compound & symmetry & system & functional & remark & result & measured \\
\hline
orthorhombic Co$_3$B (tricobalt boride) & Pnma, #62 & compare: mixture & DFT (LDA) & - & calculated E$_g$ (LDA) 0.00 eV & band gap = 0 eV (a metal, no gap) \\
Rb2ZrS3 & Cmcm & gap: HSE06, wavelength: 589, thickness: 500 & r2SCAN+rVV10 with independent particles and HSE06's gap, at long wavelengths & - & n(0) (IPA) 2.10; static birefringence Δn (IPA) 0.136 & - \\
monoclinic ZnNa$_2$GeS$_4$ & C2, #5 & - & DFT (PBEsol) & - & maximum longitudinal piezoelectric stress coefficient 0.44 C m⁻²; piezoelectric charge coefficient d$_{33}$ along the direction of its maximum 22.6 pC/N; g$_{33}$,max 214.4 mV m/N; largest shear component of the piezoelectric tensor d$_{ij}$ 98.0 pC/N; highest piezoelectric coupling k² for thickness-longitudinal vibration 3.9 %; minimum principal converse piezoelectric coefficient d with the field along the polar axis -48.3 pC/N & - \\
rhombohedral BiYAg$_2$S$_4$ & R-3m, #166 & - & DFT (PBE) & - & mass density 6.04 g/cm³; decomposition energy (negative if stable) 35 meV atom⁻¹; cohesive energy (E$_{coh}$) 3.77 eV atom⁻¹ & - \\
InSiHS & P-3m1 & - & evGW0 & - & calculated bandgap 1.94 eV & - \\
monoclinic Cd$_3$SbI$_3$ & Pm, #6 & - & r2SCAN+rVV10 & - & conduction-band effective mass 0.20 m₀ & - \\
Li2Mg2Se3 & R-3m & temperature: 300, bands: hse06, carriers: holes, doping: 19 & AMSET (r2SCAN's bands fitted to HSE06's, with spin-orbit coupling) & - & μ$_h$ (AMSET, 300 K) 18 cm²/(V s); AMSET hole mobility along the second-best axis at 300 K 8 cm²/(V s); ratio of POP to total scattering rate for holes in the pristine crystal at T = 300 K 98 %; Fröhlich scattering rate for holes in the pristine material at 300 K 129.9 per ps; AMSET carrier mobility at a p-type doping level of 10¹⁹ cm⁻³ and T = 300 K 23 cm²/(V s); AMSET electrical conductivity at 300 K for a hole concentration of 10¹⁹ cm⁻³ 37 S/cm & - \\
rhombohedral antimony triselenide & R-3m, #166 & - & r2SCAN+rVV10 & - & heat of formation -0.27 eV atom⁻¹ & Sb2Se3 (Pnma): formation enthalpy = -0.26678 eV/atom (298.15 K) \\
rhombohedral PbLi$_2$TeO$_6$ & R3, #146 & element: Te & DFT (r2SCAN) & - & electric field gradient V$_{zz}$ at the Te site -0.15 10²¹ V/m²; EFG asymmetry parameter η at Te 0.00 & - \\
KIO3 & Cm & - & r2SCAN+rVV10 & - & mass density 4.15 g/cm³; decomposition energy (negative if stable) -99 meV atom⁻¹; cohesive energy (E$_{coh}$) 3.23 eV atom⁻¹ & KIO3 (triclinic, P1): density = 3.89 g/cm³ \\
hexagonal NaLiCO$_3$ (lithium sodium carbonate) & P-62m, #189 & - & HSE06+D3 & - & calculated E$_g$^dir 6.41 eV; mass density 2.33 g/cm³; decomposition energy (negative if stable) 14 meV atom⁻¹ & - \\
YbCuSb2 & P4/nmm & - & DFT (r2SCAN) & - & volume 22.8 Å^3/atom & - \\
trigonal Pt$_3$Mg$_2$LiSb$_3$ & P3m1, #156 & - & DFT (r2SCAN) & - & plasma energy (minimum over polarisation directions) 5.31 eV; α$_{sol}$ (flat surface) 31 %; plasmonic FOM (−Re ε/Im ε) at 633 nm 2.42; R(633 nm) 78 %; daylight transmittance at a film thickness of 10 nm 75 % & - \\
K2AuAs & Cmcm & - & r2SCAN+rVV10 & without LO-TO splitting & maximum zone-center phonon frequency (no LO-TO splitting) 216 1/cm & - \\
rhombohedral Y$_2$CS & R-3m, #166 & - & DFT (r2SCAN) & - & volume 19.1 Å^3/atom & - \\
rhombohedral PbCaS$_2$ & R-3m, #166 & - & r2SCAN+rVV10 & - & calculated bandgap 2.11 eV & - \\